Simulation summary

r2SCAN+rVV10 run on β-Si3N4(10-10) with 4.5 NH2 and 4.5 NH per nm², Cl atom (bonded to Hf; one of 4 alike) of intact adsorbed HfCl4, coverage 0.76 per nm² finished: bonded Cl–Hf distance = 2.36 Å, perpendicular height above the outermost heavy atom of the adsorbate-free substrate = 3.1 Å